DFT results

Compound & Symmetry & Case & Method & Remark & Result \\
\hline
LuB2C & Pbam & - & r2SCAN+SOC & - & density of states within about 0.4 eV of the Fermi level 0.169 states/eV per atom \\
BaAu12 & C2/m & neutral He in an interstitial position (He_i), periodic cell with 26 atoms & r2SCAN meta-GGA & - & density of states within about 0.4 eV of the Fermi level 0.226 states/eV per atom \\
CaZr2Pd9 & P4/mmm & - & EV93 & - & density of states within about 0.4 eV of the Fermi level 0.407 states/eV per atom \\
L12 FePt3 & Pm-3m & Mg substituting for Fe, 1 in 8 & DFT (PBEsol) & not the ground state & density of states within about 0.4 eV of the Fermi level 1.003 states/eV per atom; spin polarisation near the Fermi level -32.99 %; net spin moment of the cell 29.75 μB; largest spin moment on one atom 3.200 μB \\
TiTa6W & Pm-3 & - & DFT (PBEsol) & - & density of states within about 0.4 eV of the Fermi level 1.031 states/eV per atom \\
Mg3Y3RhPd2 & P31m & neutral Pd vacancy, 27-atom cell & r2SCAN+rVV10 & - & density of states within about 0.4 eV of the Fermi level 0.699 states/eV per atom \\
rhombohedral trinickel carbide & - & - & PBEsol+U & - & density of states within about 0.4 eV of the Fermi level 0.422 states/eV per atom \\
Ti2Pd3Te8Se2 & P3m1 & neutral Ti-on-Pd antisite (Ti_Pd) (site 3 of 3), periodic cell with 45 atoms & HSEsol & - & density of states within about 0.4 eV of the Fermi level 0.385 states/eV per atom \\
SrNiGa3 & I4mm & neutral vacant Ga site (Va_Ga) (5-fold site), periodic cell with 25 atoms & HSE06 hybrid DFT & - & density of states within about 0.4 eV of the Fermi level 0.405 states/eV per atom \\
Hf2TiNbN4 & I-4m2 & neutral vacant Hf site (Va_Hf) (site 1 of 2), periodic cell with 32 atoms & r2SCAN meta-GGA & - & density of states within about 0.4 eV of the Fermi level 0.370 states/eV per atom \\
HfTiV2Ge2 & Cmcm & - & DFT-LDA & - & density of states within about 0.4 eV of the Fermi level 0.656 states/eV per atom \\
Ag2Zn8Ga & C2/m & - & HSE12 & - & density of states within about 0.4 eV of the Fermi level 0.232 states/eV per atom \\
C15 TiCr2 & - & Sb substituting for Cr (Sb_Cr), 1 of 16 replaced & r2SCAN-L & - & density of states within about 0.4 eV of the Fermi level 0.829 states/eV per atom \\
ScTiCu4Al2 & P4/mmm & neutral vacant Sc site (Va_Sc), periodic cell with 32 atoms & OFR2 & - & density of states within about 0.4 eV of the Fermi level 0.421 states/eV per atom \\
calcium disilicide & I41/amd & - & DFT-LDA & - & density of states within about 0.4 eV of the Fermi level 0.289 states/eV per atom \\
W3VS6Se2 & Imm2 & P substituting for S (next to 3 W), 1 in 12 & HSE06+D3(BJ) & - & density of states within about 0.4 eV of the Fermi level 0.285 states/eV per atom \\
MoNi2Si3 & Pmc21 & - & optPBE-vdW & - & density of states within about 0.4 eV of the Fermi level 0.291 states/eV per atom \\
rhombohedral LaCuO3 & - & Mg substituting for La (Mg_La), 1 of 8 replaced & rev-vdW-DF2 & - & density of states within about 0.4 eV of the Fermi level 0.251 states/eV per atom \\
TiAl3-type TaPd3 & - & Sn substituting for Ta (Sn_Ta), with 11.1% tin & HISS & - & density of states within about 0.4 eV of the Fermi level 0.268 states/eV per atom \\
Zr3RhGa5 & P31m & - & r2SCAN+rVV10 & - & density of states within about 0.4 eV of the Fermi level 0.380 states/eV per atom \\
Bi3SbSeTe5 & Imm2 & - & DFT (PBEsol) & - & density of states within about 0.4 eV of the Fermi level 0.602 states/eV per atom \\
HfGa7 & Fm-3m & Sn substituting for Ga (Sn_Ga) (next to 12 Ga), 1 of 28 replaced & HSE06 hybrid DFT & - & density of states within about 0.4 eV of the Fermi level 0.388 states/eV per atom \\
MgIr2Sn2 & Pmmn & - & r2SCAN+SOC & - & density of states within about 0.4 eV of the Fermi level 0.379 states/eV per atom \\
In2Al2NAs3 & Amm2 & - & DFT (PBEsol) & - & density of states within about 0.4 eV of the Fermi level 0.170 states/eV per atom \\
Ti3S4Se2 & P3m1 & P substituting for Se (P_Se) (site 2 of 2), 1 of 8 replaced & SG4 & - & density of states within about 0.4 eV of the Fermi level 0.287 states/eV per atom \\
Nb2B3 & C2/c & Ti substituting for Nb (Ti_Nb) (12-fold site), 1 of 20 replaced & DFT (PBEsol) & - & density of states within about 0.4 eV of the Fermi level 0.280 states/eV per atom \\
Ca2AlO4 & I4/mmm & Si substituting for Al (Si_Al), 1 of 5 replaced & r2SCAN meta-GGA & - & density of states within about 0.4 eV of the Fermi level 0.655 states/eV per atom \\
HfTa4VC4 & R-3m & neutral vacant Ta site (Va_Ta) (site 1 of 2), periodic cell with 40 atoms & r2SCAN meta-GGA & - & density of states within about 0.4 eV of the Fermi level 0.354 states/eV per atom \\
La2AuAl7 & C222 & Zn substituting for Al (Zn_Al) (site 5 of 5), 1 of 21 replaced & HSE06 hybrid DFT & - & density of states within about 0.4 eV of the Fermi level 0.225 states/eV per atom \\
Ba2CaLaTe4 & P2/m & - & r2SCAN+SOC & - & density of states within about 0.4 eV of the Fermi level 0.357 states/eV per atom \\
Zr2RuPt3Si4 & P-4m2 & - & r2SCAN meta-GGA & - & density of states within about 0.4 eV of the Fermi level 0.317 states/eV per atom \\
Sn3Ge5Si4 & Pm & - & HSE06 hybrid DFT & - & density of states within about 0.4 eV of the Fermi level 0.022 states/eV per atom; shear modulus (Hill average) 48.50 GPa; Young's modulus (Hill average) 118.0 GPa; Poisson's ratio (Hill average) 0.217; Vickers hardness (empirical estimate) 7.324 GPa \\